DFT results

Sc5Sb2Te2 in Cmce by DFT-r2SCAN → magnetisation 0.033 T, spin polarisation at Fermi level -23 %
Sc₄RuGa₃ in P4/mmm, #123 by DFT-r2SCAN → permittivity at 633 nm (ε1) 2.1, permittivity at 633 nm (ε2) 28
RbTiVS4 in Cm by DFT-r2SCAN → Neel temperature 73 K, mean field temperature 210 K, Curie Weiss temperature 137 K, magnon bandwidth 99 meV, fastest magnon speed 12 km/s
TiWMnFe in F-43m, #216 by r²SCAN + spin-orbit coupling → magnetic anisotropy constant 2.11 MJ/m³, magnetic anisotropy energy 0.69 meV per magnetic atom
CsTlBr₂ in R-3m, #166 by r²SCAN+rVV10 → mean Bader basin volume (Cs) 40.0 Å³, mean Bader basin volume (Tl) 34.3 Å³, mean Bader basin volume (Br) 43.7 Å³
K₂PaTe₃O₁₂ in R-3m, #166 by DFT-r2SCAN → interband ε2 (3 eV) 1.4, interband ε2 (5 eV) 1.9
Cs₂ZrI₂Br₄ in I4/mmm, #139 by r²SCAN+rVV10 → electrons per atom (filled shells, Cs 5p) 6.0, band centre from the valence band top (filled shells, Cs 5p) -7.08 eV, electrons per atom (filled shells, Zr 4d) 2.5, electrons per atom (filled shells, I 5p) 5.4, band centre from the valence band top (filled shells, I 5p) -1.09 eV, electrons per atom (filled shells, Br 4p) 5.5
Ba₃MgU₂O₉ in P-3m1, #164 by r²SCAN+U → shear modulus 60.5 GPa, Young's modulus 155 GPa, Poisson ratio 0.28, density 7.46 g/cm³, hydrostatic bulk modulus 118 GPa, universal anisotropy index 0.01
GaCrS₃ in C2/c, #15 by DFT-r2SCAN → bulk modulus 84 GPa
Sc₄Ir₃Al₁₆ in P4/mmm, #123 by DFT-r2SCAN → volume 17.2 Å³/atom
LaFe2SiB in I4mm by DFT-r2SCAN → magnetic moment 0.00 μB/atom
FeRh₂Cu in P4/mmm, #123 by DFT-r2SCAN → states at the Fermi level per eV per atom of its element (Fe 3d) 0.30, states at the Fermi level per eV per atom of its element (Rh 4d) 0.87, states at the Fermi level per eV per atom of its element (Cu 3d) 0.50
trimagnesium dinitride (Mg₃N₂) in P6₃/mmc, #194 by DFT-r2SCAN → electrons per atom (filled shells, N 2p) 5.1, band centre from the valence band top (filled shells, N 2p) -1.56 eV
Sc₂Rh₂Au in P4/mbm, #127 by DFT-r2SCAN → colour CIELAB (L*) 78, colour CIELAB (a*) 2, colour CIELAB (b*) 3, colour CIELAB (C*) 4
KMgInBr₆ in P-31c, #163 by DFT-HSE06 → calculated least direct gap 4.11 eV, calculated band gap with spin-orbit coupling 3.94 eV, calculated least direct gap with spin-orbit coupling 3.94 eV
RbCuPdSe₅ in P2₁/m, #11 by DFT-r2SCAN → elastic constant (C11) 47.5 GPa, elastic constant (C12) 21.6 GPa, elastic constant (C13) 17.5 GPa, elastic constant (C22) 76.0 GPa, elastic constant (C23) 9.1 GPa, elastic constant (C33) 32.0 GPa
LaRh₆Sn₄ in P-6m2, #187 by DFT-r2SCAN → plasma frequency 3.19 eV, rms Fermi velocity 4.40 ×10⁵ m/s, resistivity times mean free path 22.3 ×10⁻¹⁶ Ω m², lowest plasma frequency 3.15 eV, highest plasma frequency 3.28 eV, resistivity times mean free path along best axis 22.1 ×10⁻¹⁶ Ω m²
YbPtIn₂ in Cmcm, #63 by DFT-r2SCAN → plasma frequency 4.05 eV, rms Fermi velocity 4.43 ×10⁵ m/s, resistivity times mean free path 14.2 ×10⁻¹⁶ Ω m², lowest plasma frequency 3.68 eV, highest plasma frequency 4.40 eV, resistivity times mean free path along best axis 12.6 ×10⁻¹⁶ Ω m²
Rb₂Pu₂SnSe₆ in C2/m, #12 by r²SCAN+rVV10 → magnetisation 0.32 T, spin polarisation at Fermi level 99 %
Fe₄Co₃Rh in P4/mmm, #123 by DFT-r2SCAN → formation energy -0.20 eV/atom
LaRuSn in Pnma by DFT-r2SCAN → unscreened plasma energy of free electrons 3.27 eV, least unscreened plasma energy over polarisations 2.82 eV, lowest plasmon 13.36 eV, sunlight absorbed by an opaque piece 49 %, daylight through a 10 nm film 30 %, width of hyperbolic range 0.00 eV
GeTeSe in Pmm2 by r²SCAN+rVV10 → colour CIELAB (L*) 63, colour CIELAB (a*) 0.00, colour CIELAB (b*) 0.00, colour CIELAB (C*) 0.00
niobium(III) iodide (NbI₃) in C2/m, #12 by r²SCAN+rVV10 → magnetic moment 0.00 μB/atom
Y₂Co₃Al in P6₃/mmc, #194 by DFT-r2SCAN → site moments (Y) -0.21 μB, site moments (Co) 1.73 μB
TiTaMoRu in P4mm, #99 by DFT-r2SCAN → mean Bader charge (Ti) 1.28 e, mean Bader charge (Ta) 0.88 e, mean Bader charge (Mo) -0.79 e, mean Bader charge (Ru) -1.37 e
Ni3Cr2V(PO4)6 in R3 by r²SCAN+U → magnetic moment 0.08 μB/atom
NaZnPOS3 in P1 by DFT-r2SCAN → distance to the next valence band 0.20 eV
Cu₃B₇O₁₃I boracite by DFT-r2SCAN → sizes of spin moments (with spin-orbit coupling, Cu) 0.72 μB
Na₆HF₅ in C2/m, #12 by r²SCAN shifted to the HSE06 gap → onset of direct absorption at 1 per μm 6.96 eV, calculated onset above band gap 0.15 eV, onset of direct absorption at 10 per μm 7.12 eV, direct absorption at 589 nm 0.00 per μm, efficiency of an ideal solar cell 0.5 μm thick by direct absorption 0.0 %
Sr₂Rh₅Ga₄ in Fmmm, #69 by DFT-r2SCAN → interband ε2 (0.5 eV) 104, interband ε2 (0.75 eV) 47, interband ε2 (1 eV) 31, interband ε2 (1.25 eV) 27, interband ε2 (1.5 eV) 19, interband ε2 (2 eV) 12
Ca₃Cu₂Ge₄ in C2/m, #12 by DFT-r2SCAN → elastic constant (C46) -8.0 GPa
Sr₈NiIn₂ in C2/m, #12 by DFT-r2SCAN → calculated band gap 0.00 eV